{"formula": "alpha-Al2O3", "case": "Vac_{O}–Vac_{O} center, charge -2, atom: Al with 3 O at 1.92 to 2.16 Å and 1 Al at 2.40 Å, 1.3 Å from the defect", "xc": "r²SCAN ΔSCF", "remark": "such values missed their lab check, which had only other elements", "Al 2p BE shift vs. pristine crystal [eV]": -3.30, "initial-state contribution to the Al 2p core-level shift relative to the perfect crystal [eV]": -2.40, "final-state term of the Al 2p CLS (referenced to the defect-free bulk) [eV]": -0.90}